Calculated properties

crystal; case; method; remark; E_ads (negative if bound) [eV]; adsorption energy difference from the bare surface (positive if weaker) [eV]
MoF₆ adsorbate on Si-terminated Mo₃Si(110) bearing 7.4 Cl atoms nm⁻²; 1.35 nm² cell; r2SCAN+rVV10//rev-vdW-DF2; "the same calculation in rev-vdW-DF2 missed its lab check on clean surfaces; the layer rearranges into a higher form than its reference, and a lower one may exist"; -1.38; 1.20